{"formula": "Nb2PdSe3S3", "case": "freestanding sheet", "xc": "PW91", "remark": "doubtful: it includes the strain energy of another functional's geometry", "ΔE_mix vs. isostructural 2D PdNb2S6 and 2D PdNb2Se6 [meV per atom]": -2.526}